First-principles data

We ran HSE06 on Zn₂PdNb (P4/mmm, No. 123) and found that its bulk modulus is 148 GPa.
We ran PET-OMAD-S (machine-learned potential) on GaSc4InN6 (P3m1) and found that its lowest optical phonon at the zone centre (negative if imaginary) is 80.64 cm⁻¹, its mean lattice thermal conductivity at 300 K is 6.862 W/(m K), its lattice thermal conductivity across the c axis at 300 K is 7.362 W/(m K), its lattice thermal conductivity along the c axis at 300 K is 5.861 W/(m K) and its mean lattice thermal conductivity at 300 K with a single isotope of each element is 6.872 W/(m K).
We ran PBEsol on CdLiPSe₄ (I4̄, No. 82) and found that its bulk modulus is 22 GPa.
When MgCaS₂ (P4/mmm, No. 123) (+2.4% biaxial strain parallel to (001)) is calculated with HSE06, the calculated smallest direct gap is 3.058 eV, the energy relative to the unstrained cell is 10.23 meV/atom and the mean in-plane stress, positive in tension is 3.186 GPa.
We ran PET-OMAD-S (machine-learned potential) on In₂AgCuS₄ (I4̄, No. 82) and found that its volume is 22.3 Å³ per atom.
We ran rVV10 on Mg2ScSn (P4/mmm) and found that its calculated band gap is 0.00 eV.
When Cu₃Rh₂ (R3̄m, No. 166) is calculated with LAK, the calculated band gap is 0.00 eV.
When Ga₂FeSe₄ (P4̄2m, No. 111) is calculated with PBEsol (remark: not the ground state), the density of states within about 0.2 eV of the Fermi level is 0.315 states/eV per atom, the spin polarisation near the Fermi level is -98.51 % and the largest spin moment on one atom is 3.159 μB.
When InAu₄Lu (Cmmm, No. 65) is calculated with PET-OMat-S (machine-learned potential), the shear modulus (Hill average) is 29.89 GPa, the Young's modulus (Hill average) is 81.84 GPa, the Poisson's ratio (Hill average) is 0.369, the longitudinal speed of sound in a polycrystal is 3.080 km/s, the transverse speed of sound in a polycrystal is 1.404 km/s and the elastic Debye temperature is 174.6 K.
When Cd6SSe2Te3 (P3m1) is calculated with r2SCAN, the lowest optical phonon at the zone centre (negative if imaginary) is 19.07 cm⁻¹, the mean lattice thermal conductivity at 300 K is 3.352 W/(m K), the lattice thermal conductivity across the c axis at 300 K is 3.620 W/(m K) and the mean lattice thermal conductivity at 300 K with a single isotope of each element is 3.390 W/(m K).
We ran r2SCAN on Cu₂Ge₂STe₃ (R3m, No. 160) and found that its lowest optical phonon at the zone centre (negative if imaginary) is -96.93 cm⁻¹.
When A15 PtCr₃ (Pm3̄n, No. 223) (pressurized to 4.5 GPa) is calculated with MS-B86bl, the density of states within about 0.2 eV of the Fermi level is 1.417 states/eV per atom.
When TaCs₂OBrCl₄ (I4mm, No. 107) is calculated with LDA, the mean electronic relative permittivity is 2.963, the long-wavelength refractive index (mean over directions) is 1.721 and the birefringence (extraordinary less ordinary index) is -0.045.
We ran MACE-MPA-0 (machine-learned potential) on NaLiZnSe2 (P3m1) and found that its elastic constant C44 is 12.72 GPa, its Poisson's ratio (Hill average) is 0.269, its longitudinal speed of sound in a polycrystal is 3.778 km/s, its transverse speed of sound in a polycrystal is 2.124 km/s and its elastic Debye temperature is 252.1 K.
We ran LDA on PdCd (Pmma) and found that its density of states within about 0.4 eV of the Fermi level is 0.324 states/eV per atom.
Measurements on Sc2S3 (Fddd) find a formation enthalpy of -1171.5 kJ/mol, or -2.4284 eV/atom (298 K). We ran PBEsol on Sc₂S₃ (Fddd, No. 70) and found that its formation energy is -1.99 eV per atom.